DFT results

ωB97M-V//r²SCAN+rVV10 predicts that dicobalt hexacarbonyl tert-butylacetylene adsorbed on amorphous SiO2 with 4.1 OH per nm² (undissociated, 0.69 molecules/nm²) (remark: the same calculation in r2SCAN+rVV10 missed its lab check; one small patch, and a learned potential made the glass; the surface is metastable, as it has a lower form) has an adsorption energy (negative if bound) of -1.14 eV.
HSE06-D3//r²SCAN+rVV10 gives HCl adsorbed on amorphous HfO2 with 6.7 OH per nm² (coverage 0.84 per nm², intact) (remark: not checked against measurements; one small patch, and a learned potential made the glass; at best metastable, as a reacted form is lower in r2SCAN+rVV10) an adsorption energy (negative if bound) of -0.59 eV.
r²SCAN+rVV10 gives SnCl₄ on bare alpha-Al₂O₃(0001) (undissociated, 0.73 molecules/nm²) (remark: not checked against measurements; partly dissociated, with a bond stretched by over 18%; at best metastable, as a reacted form is lower in r2SCAN+rVV10) an adsorption energy (negative if bound) of -2.64 eV.
RPBE-D3//r²SCAN+rVV10 predicts that benzene adsorbed on Si(100)-(2×1), with one Cl on each dimer atom (coverage 0.85 per nm², intact) (remark: not checked against measurements) has an adsorption energy (negative if bound) of -0.27 eV.